First-principles data

With RPBE//r2SCAN+rVV10, we obtain for the ligand transfer F* + AlCl2(CH3) → Cl* + AlFCl(CH3), which hands Cl to a top Si atom (originally bonded to 3 O and 1 F) on amorphous-phase SiO2, θ(F) = 4.1 nm⁻² (1.45 nm² cell) (remark: r2SCAN+rVV10 missed its lab check on barriers; a higher saddle may lie on the way; one patch of a glass that a learned potential made; the surface is metastable, as it has a lower form) an activation barrier (from the adsorbed state) of 0.86 eV, a transition-state energy (relative to the separated reactants) of 0.94 eV, a reverse barrier (from the adsorbed products) of 0.09 eV and an overall barrier (largest rise from any state to a later one, desorption included) of 0.94 eV.

Calculations on the nitrogen interstitial next to a substitutional sulfur impurity at the carbon site in 4H-silicon carbide (on the hexagonal site of C, net spin 0 μB at charge +1 and 1 μB at charge 0, in a metastable form at charge 0) with DFT-HSE06 (remark: one charge is never the lowest (negative U); from an extrapolated curve; such values missed their lab check) yield a relaxation energy (charge 0, from the geometry of charge +1) of 0.38 eV and a Huang Rhys factor (charge 0, from the geometry of charge +1) of 7.7.

Calculations on the SiH2I2 adsorbate on the Si termination of CoSi2(111) with an existing PF3 adlayer (1.8 PF3 nm⁻²) (1.12 nm² cell) with rev-vdW-DF2 (remark: this method missed its lab check on clean surfaces) yield an adsorption energy (negative if bound) of -0.66 eV and a change in adsorption energy from the clean surface (positive if weaker) of -0.13 eV.

Calculations on vanadium (V, which isn't a vacancy) on Al's site in wurtzite AlN [P63mc] (net spin 2 μB at charge 0 and 3 μB at charge -1) with DFT-HSE06 yield a transition level above valence band (0/-1) of 4.67 eV and a transition level below conduction band (0/-1) of 0.92 eV.

With r2SCAN+rVV10, we obtain for the band of the bend of SiH bonded to three Si (2 modes per cell) at the reacting site after the step O-H* + HfCl4 → O-HfCl3* + HCl on OH/H-terminated Si(100)-(2×1) (one of each per dimer, all OH on the same side of the dimer row) (1.2 nm² cell) (remark: not checked against measurements; the product may have lower forms) an infrared intensity (per cell, field normal to the surface) of 0.9 km/mol.

With r2SCAN+rVV10, we obtain for the reaction O-H* + WF6 → O-WF5* + HF (first ligand exchange) on GaN(0001) with 0.75 ML OH and 0.25 ML H2O on the uppermost Ga atoms (ML per top Ga) (1.05 nm² cell) (remark: this method missed its lab check on barriers; a higher saddle may lie on the way; other bonds change too; the polar slab has an unscreened field) an activation barrier (from the adsorbed state) of 1.04 eV, a transition-state energy (relative to the separated reactants) of -0.67 eV, a reverse barrier (from an intermediate) of 1.05 eV and an overall barrier (largest rise from any state to a later one, desorption included) of 1.04 eV.

Calculations on a Ga atom (bonded to 4 O; 3.57 Å from the defect) at interstitial H (charge -1; as H on metal; nearest metals Ga at 1.5 Å, Ga at 2.5 Å, Ga at 3.0 Å, Ga at 3.1 Å and Ga at 3.3 Å) in indium gallium oxide (amorphous, 1 In per 2 Ga) with DFT-r2SCAN (remark: not checked against measurements; a learned potential made the glass; usually not the lowest form at this charge; without the cell's charged background, about 0.2 eV higher per unit of positive charge; with the core hole its sign may differ) yield an initial-state Ga 1s binding-energy shift (relative to its element's mean in the defect-free film) of -0.23 eV and an initial-state Ga 1s binding-energy shift (relative to the same atom without the defect) of -0.32 eV.

Calculations on the reaction Cl(g) + H* → HCl(g) (abstraction by a radical) at a surface Si atom on hydrogen-terminated Si(111) surface (1.15 nm² cell) with HSE06-D3(BJ)//r2SCAN+rVV10 with a ωB97M-V cluster correction (remark: r2SCAN+rVV10 missed its lab check on barriers; a lower path may exist; a state is metallic, and so sensitive to the k-mesh; its electronic state is in doubt; other bonds change too) yield a transition-state energy (relative to the separated reactants) of -0.49 eV and a reverse barrier (from the adsorbed products) of 0.66 eV.